Computed values

* Rh2NiCaC (P4/mmm): r2SCAN modulus of elasticity in shear 76.1 GPa, Young's modulus (Y) 200 GPa, Poisson's ratio 0.31, D_calc 7.86 g/cm3, modulus of hydrostatic compression 179 GPa, A_U 0.14
* Ga4Pd4Ba3 (I-43m): r2SCAN modulus of elasticity in shear 23.2 GPa, Young's modulus (Y) 62.3 GPa, Poisson's ratio 0.34, D_calc 7.14 g/cm3, modulus of hydrostatic compression 66.9 GPa, A_U 0.00
* MgN3O9 (Cc): r2SCAN modulus of elasticity in shear 5.4 GPa, Young's modulus (Y) 13.5 GPa, Poisson's ratio 0.24, D_calc 2.00 g/cm3, modulus of hydrostatic compression 7.3 GPa, A_U 7.2
* Ag3HfTe4 (P-43m): r2SCAN+rVV10 modulus of elasticity in shear 4.4 GPa, Young's modulus (Y) 12.3 GPa, Poisson's ratio 0.39, D_calc 6.65 g/cm3, modulus of hydrostatic compression 18.8 GPa, A_U 3.0